DFT results

## anatase-TiO2 (101) surface without adsorbates, reaction AlMe2* → AlMe* + Me* (further dissociation; following AlMe3 → AlMe2* + Me*; the grafted Al is bonded to two O of the surface), surface cell area 1.16 nm²
RPBE//r2SCAN+rVV10 results
remark: not checked against measurements
reaction energy ΔE: 0.69 eV
reaction energy for forming the product at the most favorable site found: 0.43 eV

## reaction Ir(MeCp)(cod)* → Ir(cyclo[CCH2CH2CHCHCH2CH2CH])(MeCp)* + H* on Ir(111) precovered with 5.0 O per nm², 1.61 nm² cell, cod: 1,5-cyclooctadiene
RPBE//rev-vdW-DF2 results
remark: this method puts whole depositions too far uphill; an adsorbate's ring lies on the surface, and has nearly left its metal
reaction energy with each species adsorbed separately: 0.17 eV

## *AlFI → *AlF + *I on Ni2Al3(10-11) (Al-terminated)
r2SCAN+rVV10//rev-vdW-DF2 results
remark: this method puts whole depositions too far uphill
reaction energy with each species adsorbed separately: -0.65 eV

## reaction CH3OH* → CH3* + OH* on Mo(110) precovered with 1.1 PhMe per nm², 1.75 nm² surface supercell
optB88-vdW//rev-vdW-DF2 results
remark: not checked against measurements
reaction energy with each species adsorbed separately: -1.90 eV